Computed values

Nb₂SeS₂ (C222₁) by r²SCAN+rVV10 -> density 5.72 g cm⁻³, decomposition energy (negative if stable) 4 meV per atom